DFT results

When the barium platinum sulfide BaPtS2 (space group #63) is calculated with r²SCAN+rVV10, the single-crystal elastic constant C11 is 87.5 GPa, the single-crystal elastic constant C12 is 35.0 GPa, the single-crystal elastic constant C13 is 23.4 GPa, the single-crystal elastic constant C22 is 96.8 GPa, the single-crystal elastic constant C23 is 27.4 GPa and the single-crystal elastic constant C33 is 75.2 GPa.

When the cesium manganese sulfide CsMn4S8 (space group #166) is calculated with r²SCAN+rVV10, the mean Cs Bader volume is 38.8 Å^3, the mean Mn Bader volume is 9.0 Å^3 and the mean S Bader volume is 26.2 Å^3.